Computed values

formula  symmetry  system  theory  mean NN distance [Å]  distance between the top and bottom atomic planes of the slab [Å]  shortest interatomic distance d_min [Å]
Nb6NiCu(100) surface  I4/mmm, no. 139  d_slab = 6.9 Å  r²SCAN  2.682  4.665  2.522